Simulation summary

Task: estimate the ωB97X-D3(BJ) result for the gas-phase reaction Hf(CH3O)3Cp + HOSiH2OSiH2OH → Hf(OSiH2OSiH2OH)(CH3O)3 + CpH (second reactant: a molecular model of a pair of neighbouring silanols; surface modeled: silica).
Answer: R_Hf–C (reacting bond in reactant 1) 2.51 Å, MBO(Hf–C) for the reacting bond in the first reactant 1.56, q_Hirshfeld(Hf) in the first reactant 0.73 e, separation between the H and O atoms of the second reactant's reacting bond 0.97 Å and Mayer bond order (MBO) of the reactive H–O bond in the second reactant 0.93

Task: estimate the ωB97X-D3(BJ) result for the gas-phase reaction HfCpCl3 + SiH3OH → Hf(OSiH3)Cl3 + CpH (second reactant: a molecular model of a lone silanol, in its smallest model; surface modeled: silica).
Answer: R_Hf–C (reacting bond in reactant 1) 2.47 Å, MBO(Hf–C) for the reacting bond in the first reactant 1.82, q_Hirshfeld(Hf) in the first reactant 0.56 e, separation between the H and O atoms of the second reactant's reacting bond 0.96 Å and Mayer bond order (MBO) of the reactive H–O bond in the second reactant 0.94

Task: estimate the ωB97X-D3(BJ) result for the transition state of the gas-phase reaction Hf(CH3O)3Cp + SiH(NH2)3 → HfH(CH3O)3 + Si(NH2)3(cyclo[CHCHCHCHCH]) (singlet path; second reactant: a molecular model of a hydride on nitride; surface modeled: silicon nitride) (remark: another of the model's groups binds in the highest saddle, which may lie too low).
Answer: interatomic distance R(Hf-C) of the cleaving bond 2.76 Å, Hf–C Mayer BO (bond being broken) 0.32, interatomic distance R(Si-H) of the cleaving bond 1.61 Å, Si–H Mayer BO (bond being broken) 0.56, r(Hf–H) for the bond being formed 2.05 Å and MBO of the forming Hf–H bond 0.39

Task: estimate the ωB97X-D3(BJ) result for the reactant complex of the gas-phase reaction Hf(CH3O)(MeCp)2(CH3) + Si(OH)(NH2)3 → Hf(OSi(NH2)3)(CH3O)(MeCp)2 + CH4 (singlet; second reactant: a molecular model of a silanol on nitride; surface modeled: silicon nitride).
Answer: scissile Hf–C bond distance 2.27 Å, Mayer bond order (MBO) of the Hf–C bond cleaved during the reaction 1.08, scissile H–O bond distance 0.98 Å, Mayer bond order (MBO) of the H–O bond cleaved during the reaction 0.84, Hf-O bond distance (bond that forms during the reaction) 3.91 Å and Mayer bond order for the hafnium–oxygen bond established in the course of the reaction 0.05

Task: estimate the ωB97X-D3(BJ) result for the transition state of the gas-phase reaction Hf(CH3)2Cp2 + cyclo[NHSiH2NHSiH2] → Hf(NHSiH2NHSiH2CH3)(CH3)Cp2 (singlet path; second reactant: a molecular model of a silazane ring of two Si; surface modeled: silicon nitride).
Answer: interatomic distance R(Hf-C) of the cleaving bond 2.56 Å, Hf–C Mayer BO (bond being broken) 0.67, interatomic distance R(Si-N) of the cleaving bond 1.81 Å, Si–N Mayer BO (bond being broken) 0.83, r(Hf–N) for the bond being formed 2.35 Å and MBO of the forming Hf–N bond 0.45

Q: What does ωB97X-D3(BJ) give for the transition state of the gas-phase reaction Hf(CH3O)3Cp + SiH3NHSiH3 → Hf(N(SiH3)2)(CH3O)3 + CpH (singlet path; second reactant: a molecular model of an imide bridge; surface modeled: silicon nitride)?
A: The interatomic distance R(Hf-C) of the cleaving bond is 2.65 Å, the Hf–C Mayer BO (bond being broken) is 0.51, the interatomic distance R(H-N) of the cleaving bond is 1.41 Å, the H–N Mayer BO (bond being broken) is 0.27, the r(Hf–N) for the bond being formed is 2.21 Å and the MBO of the forming Hf–N bond is 0.58.

Task: estimate the ωB97X-D3(BJ) result for the transition state of the gas-phase reaction Hf(CH3)2Cp2 + HOSiH2OSiH2OH → Hf(OSiH2OSiH2OH)(CH3)Cp2 + CH4 (singlet path; path: proton relay through the neighboring OH; second reactant: a molecular model of a pair of neighbouring silanols; surface modeled: silica).
Answer: interatomic distance R(Hf-C) of the cleaving bond 2.49 Å, Hf–C Mayer BO (bond being broken) 0.63, H-O distance (shorter breaking bond) 0.96 Å, H-O Mayer bond order (shorter breaking bond) 0.90, H-O distance (longer breaking bond) 1.09 Å and H-O Mayer bond order (longer breaking bond) 0.53

Q: What does ωB97X-D3(BJ) give for the gas-phase reaction Hf(N(CH3)2)3Cp + HOSiH2OSiH2OH → Hf(OSiH2OSiH2OH)(N(CH3)2)3 + CpH (second reactant: a molecular model of a pair of neighbouring silanols; surface modeled: silica)?
A: The R_Hf–C (reacting bond in reactant 1) is 2.51 Å, the MBO(Hf–C) for the reacting bond in the first reactant is 1.60, the q_Hirshfeld(Hf) in the first reactant is 0.63 e, the H-O distance (shorter reacting bond in the second reactant) is 0.96 Å, the H-O Mayer bond order (shorter reacting bond in the second reactant) is 0.94 and the H-O distance (longer reacting bond in the second reactant) is 0.97 Å.

Task: estimate the ωB97X-D3(BJ) result for the reactant complex of the gas-phase reaction Hf(CH3O)3Cp + cyclo[OSiH2OSiH2OSiH2] → Hf(OSiH2OSiH2OSiH2(cyclo[CHCHCHCHCH]))(CH3O)3 (singlet; second reactant: a molecular model of a siloxane ring of three Si; surface modeled: silica).
Answer: scissile Hf–C bond distance 2.50 Å, Mayer bond order (MBO) of the Hf–C bond cleaved during the reaction 1.75, scissile Si–O bond distance 1.71 Å, Mayer bond order (MBO) of the Si–O bond cleaved during the reaction 0.86, Hf-O bond distance (bond that forms during the reaction) 2.23 Å and Mayer bond order for the hafnium–oxygen bond established in the course of the reaction 0.35

Q: What does ωB97X-D3(BJ) give for the product complex of the gas-phase reaction Hf(CH3)2Cp2 + SiCl(OSiH3)3 → Hf(CH3)Cp2Cl + Si(CH3)(OSiH3)3 (singlet; second reactant: a molecular model of a chloride; surface modeled: silica)?
A: The scissile Hf–C bond distance is 4.63 Å, the Mayer bond order (MBO) of the Hf–C bond cleaved during the reaction is 0.00, the scissile Si–Cl bond distance is 3.91 Å, the Mayer bond order (MBO) of the Si–Cl bond cleaved during the reaction is 0.00, the Hf-Cl bond distance (bond that forms during the reaction) is 2.42 Å and the Mayer bond order for the hafnium–chlorine bond established in the course of the reaction is 0.93.

Q: What does ωB97X-D3(BJ) give for gaseous Hf(vinyl)4 (name: tetravinylhafnium)?
A: The centre-to-ligand Hf–C distance is 2.195 Å, the smallest C–Hf–C bond angle is 107 degrees and the widest angle at hafnium between two Hf–C bonds is 111 degrees.

Task: estimate the ωB97X-D3(BJ) result for the reactant complex of the gas-phase reaction HfCp2Cl2 + SiH3NHSiH3 → Hf(N(SiH3)2)CpCl2 + CpH (singlet; second reactant: a molecular model of an imide bridge; surface modeled: silicon nitride).
Answer: scissile Hf–C bond distance 2.48 Å, Mayer bond order (MBO) of the Hf–C bond cleaved during the reaction 1.88, scissile H–N bond distance 1.01 Å, Mayer bond order (MBO) of the H–N bond cleaved during the reaction 0.89, Hf-N bond distance (bond that forms during the reaction) 4.24 Å and Mayer bond order for the hafnium–nitrogen bond established in the course of the reaction 0.02

Task: estimate the ωB97X-D3(BJ) result for the transition state of the gas-phase reaction Hf(CH3)2Cp2 + SiH(OSiH3)3 → Hf(Si(OSiH3)3)(CH3)2Cp + CpH (singlet path; second reactant: a molecular model of a hydride; surface modeled: silica).
Answer: interatomic distance R(Hf-C) of the cleaving bond 2.53 Å, Hf–C Mayer BO (bond being broken) 1.34, interatomic distance R(H-Si) of the cleaving bond 2.39 Å, H–Si Mayer BO (bond being broken) 0.09, r(Hf–Si) for the bond being formed 2.71 Å and MBO of the forming Hf–Si bond 0.82

Q: What does ωB97X-D3(BJ) give for the transition state of the gas-phase reaction Hf(N(CH3)2)3Cp + Si(NH2)4 → Hf(NHSi(NH2)3)(N(CH3)2)3 + CpH (singlet path; second reactant: a molecular model of an amino group; surface modeled: silicon nitride) (remark: another of the model's groups binds in the highest saddle, which may lie too low)?
A: The interatomic distance R(Hf-C) of the cleaving bond is 3.05 Å, the Hf–C Mayer BO (bond being broken) is 0.45, the interatomic distance R(H-N) of the cleaving bond is 1.40 Å, the H–N Mayer BO (bond being broken) is 0.29, the r(Hf–N) for the bond being formed is 2.26 Å and the MBO of the forming Hf–N bond is 0.58.

Q: What does ωB97X-D3(BJ) give for the reactant complex of the gas-phase reaction Hf(CH3O)(MeCp)2(CH3) + B(OH)(OSiH3)2 → Hf(OB(OSiH3)2)(CH3O)(MeCp)(CH3) + MeCpH (singlet; second reactant: a molecular model of boron's hydroxyl; surface modeled: silica; MeCpH: 1-methylcyclopentadiene)?
A: The scissile Hf–C bond distance is 2.49 Å, the Mayer bond order (MBO) of the Hf–C bond cleaved during the reaction is 1.75, the scissile H–O bond distance is 0.96 Å, the Mayer bond order (MBO) of the H–O bond cleaved during the reaction is 0.89, the Hf-O bond distance (bond that forms during the reaction) is 2.24 Å and the Mayer bond order for the hafnium–oxygen bond established in the course of the reaction is 0.38.

Task: estimate the ωB97X-D3(BJ) result for the gas-phase reaction Hf(CH3O)3Cp + Si(OH)(NH2)3 → Hf(OSi(NH2)3)(CH3O)3 + CpH (second reactant: a molecular model of a silanol on nitride; surface modeled: silicon nitride).
Answer: R_Hf–C (reacting bond in reactant 1) 2.51 Å, MBO(Hf–C) for the reacting bond in the first reactant 1.56, q_Hirshfeld(Hf) in the first reactant 0.73 e, separation between the H and O atoms of the second reactant's reacting bond 0.96 Å and Mayer bond order (MBO) of the reactive H–O bond in the second reactant 0.94

Task: estimate the ωB97X-D3(BJ) result for the reactant complex of the gas-phase reaction HfCp2Cl2 + B(OH)(OSiH3)2 → Hf(OB(OSiH3)2)CpCl2 + CpH (singlet; second reactant: a molecular model of boron's hydroxyl; surface modeled: silica).
Answer: scissile Hf–C bond distance 2.48 Å, Mayer bond order (MBO) of the Hf–C bond cleaved during the reaction 1.85, scissile H–O bond distance 0.97 Å, Mayer bond order (MBO) of the H–O bond cleaved during the reaction 0.87, Hf-O bond distance (bond that forms during the reaction) 4.39 Å and Mayer bond order for the hafnium–oxygen bond established in the course of the reaction 0.00

Q: What does ωB97X-D3(BJ) give for gaseous HfMe(NMe2)2 (name: bis(dimethylamido)(methyl)hafnium)?
A: The centre-to-ligand Hf–C distance is 2.247 Å, the centre-to-ligand Hf–N distance is 2.029 Å, the θ_min(C–Hf–N) is 117 degrees, the largest C–Hf–N bond angle is 120 degrees and the bond angle ∠(N–Hf–N) is 123 degrees.

Task: estimate the ωB97X-D3(BJ) result for the transition state of the gas-phase reaction HfCpCl3 + SiCl(OSiH3)3 → HfCl4 + Si(OSiH3)3(cyclo[CHCHCHCHCH]) (singlet path; second reactant: a molecular model of a chloride; surface modeled: silica).
Answer: interatomic distance R(Hf-C) of the cleaving bond 2.54 Å, Hf–C Mayer BO (bond being broken) 1.36, interatomic distance R(Si-Cl) of the cleaving bond 2.96 Å, Si–Cl Mayer BO (bond being broken) 0.18, r(Hf–Cl) for the bond being formed 2.42 Å and MBO of the forming Hf–Cl bond 0.90

Task: estimate the ωB97X-D3(BJ) result for the gas-phase reaction Hf(N(CH3)2)3Cp + Si(NH2)4 → Hf(NHSi(NH2)3)(N(CH3)2)3 + CpH (second reactant: a molecular model of an amino group; surface modeled: silicon nitride).
Answer: R_Hf–C (reacting bond in reactant 1) 2.51 Å, MBO(Hf–C) for the reacting bond in the first reactant 1.60, q_Hirshfeld(Hf) in the first reactant 0.63 e, separation between the H and N atoms of the second reactant's reacting bond 1.01 Å and Mayer bond order (MBO) of the reactive H–N bond in the second reactant 0.95

Task: estimate the PBE0-D3(BJ) result for gaseous Hf(nPr)4.
Answer: R(Hf-C), central atom-ligand 2.210 Å, IAO charge on the central Hf 1.48 e and central-atom Hf charge from Bader charge analysis 2.26 e

Q: What does ωB97X-D3(BJ) give for the reactant complex of the gas-phase reaction HfCpCl3 + Si(OOH)(OSiH3)3 → Hf(OOSi(OSiH3)3)Cl3 + CpH (singlet; second reactant: a molecular model of a hydroperoxide; surface modeled: silica)?
A: The scissile Hf–C bond distance is 2.46 Å, the Mayer bond order (MBO) of the Hf–C bond cleaved during the reaction is 1.97, the scissile H–O bond distance is 0.99 Å, the Mayer bond order (MBO) of the H–O bond cleaved during the reaction is 0.89, the Hf-O bond distance (bond that forms during the reaction) is 3.18 Å and the Mayer bond order for the hafnium–oxygen bond established in the course of the reaction is 0.06.

Task: estimate the ωB97X-D3(BJ) result for gaseous Hf(vinyl)Cl3⁺ (doublet, cation of: trichloro(vinyl)hafnium).
Answer: centre-to-ligand Hf–C distance 2.364 Å, centre-to-ligand Hf–Cl distance 2.281 Å, θ_min(C–Hf–Cl) 103 degrees, largest C–Hf–Cl bond angle 104 degrees, smallest Cl–Hf–Cl bond angle 114 degrees and widest angle at hafnium between two Hf–Cl bonds 115 degrees

Task: estimate the ωB97X-D3(BJ) result for an intermediate of the gas-phase reaction HfCpCl3 + HOSiH2OSiH2OH → Hf(OSiH2OSiH2OH)Cl3 + CpH (singlet, whose only reacting bonds are the old Hf-C and the old H-O and the new Hf-O and the new H-C; path: direct proton transfer from the second OH; second reactant: a molecular model of a pair of neighbouring silanols; surface modeled: silica).
Answer: scissile Hf–C bond distance 2.89 Å, Mayer bond order (MBO) of the Hf–C bond cleaved during the reaction 0.35, H-O distance (shorter bond that the reaction breaks) 0.97 Å, H-O Mayer bond order (shorter bond that the reaction breaks) 0.89, H-O distance (longer bond that the reaction breaks) 2.65 Å and H-O Mayer bond order (longer bond that the reaction breaks) 0.00